Calculated properties

r2SCAN+rVV10 predicts that the (110) surface of Cs2HoF5 [Pnma] (remark: about 1.2 eV less on a face of like energy; 4f levels left out) has a semilocal electron affinity of 0.44 eV and a semilocal ionisation energy of 7.82 eV.

DFT-HSE06 predicts that Ge5Si11 [No. 1] has a calculated band gap of 1.08 eV.

PBE0 predicts that Ba7BiO16 [No. 1] has a formation energy of -1.68 eV per atom.

HSE06+D3 predicts that Ga4SnSb2Te [P-42m] has a calculated band gap of 0.39 eV.